Computed values

Q: What does r2SCAN shifted to the HSE06 gap give for KNaTlF5 (C2/c)?
A: The refractive index n (λ → ∞) is 1.44, the ion-clamped dielectric constant is 2.08, the refractive index at a wavelength of 589 nm is 1.46, the optical birefringence (λ → ∞) is 0.029, the optical anisotropy Δn (589 nm) is 0.031 and the Abbe no. is 48.

Q: What does r2SCAN+rVV10 shifted to the HSE06 gap give for S₃SiSn (P2₁/c, No. 14)?
A: The refractive index n (λ → ∞) is 2.58, the ion-clamped dielectric constant is 6.65, the refractive index at a wavelength of 589 nm is 2.79, the optical birefringence (λ → ∞) is 0.167, the optical anisotropy Δn (589 nm) is 0.289 and the threshold energy for direct absorption of 1 per micrometer is 2.60 eV.